Calculated properties

reaction Co(CH2CHCH2)(CO)3* → Co(CO)3* + CH2CHCH2* on Co/Si-terminated CoSi(100) precovered with 2.6 CH2CHCH2 per nm², simulation cell of 1.56 nm² in the surface plane / rev-vdW-DF2 (remark: this method missed its lab check on clean surfaces' barriers; any barrier to entering the layer is left out) / apparent activation barrier, referenced to the gas-phase reactant: -0.37 eV